When an Y2La2Ge2O(100) slab (I4/mmm, No. 139) (film 4.5 angstroms in thickness) is calculated with HISS, the work function Φ is 3.0 eV. When neutral F_i in ZnAg2BaF8 (P-1, No. 2) (36-atom supercell) is calculated with PBEsol, the average DOS within approximately ±0.4 eV of the Fermi level is 0.380 states/eV per atom. When the (101) face of RbCaF3 (rubidium calcium fluoride) (P4/mbm, No. 127) (film 14.5 angstroms in thickness) is calculated with SCAN+rVV10, the CBM depth below vacuum is 1.6 eV. When Mo4Ta (I4/mmm, No. 139) is calculated with BEEF-vdW, the average DOS within approximately ±0.4 eV of the Fermi level is 0.507 states/eV per atom. We ran HSE03 on a SnNb5(100) slab (Cmmm, No. 65) (film 9.2 angstroms in thickness) (remark: doubtful: it includes the strain energy of another functional's geometry) and found that its surface energy γ is 2.2 J/m2. We ran r2SCAN+SOC on Ga_Ge (next to 3 Hf and 6 Rh) in RhHfGe (P31m, No. 157) (1 out of 9) and found that its substitutional energy is 0.0 eV. When a neutral S-on-Se antisite in Pb4S2SeTe (C2) (32-atom cell, from the pure elements) is calculated with HSE06 (remark: doubtful: it includes the strain energy of another functional's geometry), the formation enthalpy is 0.2 eV. We ran PBEsol on neutral As_Nb in AsNbO4 (Pc, No. 7) (24-atom supercell) and found that its calculated widest band gap in the vicinity of the Fermi level is 1.764 eV and its calculated ε(lowest unoccupied) − ε(highest occupied) is 1.764 eV. We ran r2SCAN on Ta substituting for Zr (next to 4 Mo and 9 Zr) in Zr5Mo (P4/mmm) (1 in 20) and found that its substitutional energy is -0.1 eV. We ran HSE06 on In6NP5 (Pmm2, No. 25) and found that its calculated widest band gap in the vicinity of the Fermi level is 0.364 eV and its calculated ε(lowest unoccupied) − ε(highest occupied) is 0.364 eV. When the (10-10) surface of CoPt5 (P-62m) (16.4 Å film) is calculated with r2SCAN, the surface energy γ is 2.0 J/m2. We ran PBEsol on BiSn2Cs6Sb5 (P1, No. 1) (remark: doubtful: it relaxed to a cell whose proportions differ from the given one's by over 8%) and found that its Cs3SnSb3–Cs3SnBi3 mixing energy (Cm endmembers as reference) is -2.296 meV per atom.